Computed values

According to DFT (LDA), Fe1 Mn1 in P-3m1, No. 164 has an electronic density of states near the Fermi level (within about 0.2 eV) of 1.191 states/eV per atom and an average Fermi velocity of 3.130 10⁵ m/s.

According to DFT (LDA), a 2D form of Pt1 S2 Se4 Ta2 in C2/m, No. 12 (2-layer-thick film) has an electronic density of states near the Fermi level (within about 0.2 eV) of 0.166 states/eV per atom.

According to N12, Ag1 Te6 Ti3 in R-3, No. 148 has an electronic density of states near the Fermi level (within about 0.2 eV) of 0.636 states/eV per atom.

At the DFT (r2SCAN) level, the (100) surface plane of La1 O1 Se2 Te1 in P4/nmm, No. 129 (6.2 Å thick film) shows an electronic density of states near the Fermi level (within about 0.2 eV) of 0.462 states/eV per atom.

At the DFT (LDA) level, the (100) surface of In3Ga2Te5 in C2/m (10.9 Å film) (remark: doubtful) shows an electronic density of states near the Fermi level (within about 0.2 eV) of 0.244 states/eV per atom.

At the DFT (PBEsol) level, the (11-20) surface plane of Co1 Fe2 Ni1 in R3m, No. 160 (3.7 Å thick film) shows an electronic density of states near the Fermi level (within about 0.2 eV) of 1.281 states/eV per atom, a spin polarization near the Fermi level of -70.97 % and a maximum spin magnetic moment on a single atom of 2.877 Bohr magnetons.

According to DFT (PBEsol), a slab model of the (010) surface of Rh5 V1 (around 11 Å in thickness) has an electronic density of states near the Fermi level (within about 0.2 eV) of 1.029 states/eV per atom.

At the DFT (PBEsol) level, Ag8Sb in I4/mmm shows an electronic density of states near the Fermi level (within about 0.2 eV) of 0.277 states/eV per atom.